DFT results

We ran optB88-vdW on YNbSe<sub>4</sub> (P-6m2, no. 187) (cell parameters taken from ScNbSe<sub>4</sub>) and found that its D(E) averaged from about 0.2 eV below to about 0.2 eV above E<sub>F</sub> is 1.111 states/eV per atom.

We ran DFT-r2SCAN on Hf<sub>2</sub>MoN<sub>3</sub> (P-3m1, no. 164) (-1.2% (0001) biaxial strain) and found that its D(E) averaged from about 0.2 eV below to about 0.2 eV above E<sub>F</sub> is 0.439 states/eV per atom, its strain energy per atom is 2.821 meV per atom and its avg. in-plane stress (+ = tension) is -3.231 GPa.

We ran DFT-PBE on Ta<sub>2</sub>VSi<sub>6</sub> (C222, no. 21) and found that its cell volume per atom is 14 Å³/atom.

We ran PBE+D3(BJ) on ordered AlP<sub>0.25</sub>As<sub>0.5</sub>Sb<sub>0.25</sub> (R3m, no. 160) and found that its calculated energy gap is 0.5 eV.

We ran DFT-PBE on TiN (P6<sub>3</sub>/mmc, no. 194) and found that its formation enthalpy is -1.6 eV atom⁻¹. As measured, TiN (NaCl type, Fm-3m) has a formation enthalpy of -336 kJ/mol (298 K).

When SrMn<sub>2</sub>Sn<sub>2</sub> (Cmcm, no. 63) is calculated with DFT-PBE, the formation enthalpy is 0.0 eV atom⁻¹.

When a free-standing 2D crystal of GeSe is calculated with HSE06@PBE, the electron affinity (EA) is 3.1 eV.

We ran r2SCAN+rVV10 on NiN<sub>6</sub>H<sub>12</sub>O<sub>4</sub> (C2/m, no. 12) (uniaxial strain ∥ [010]: +3.6%) and found that its net magnetic moment μ is 0.1 Bohr magnetons per atom.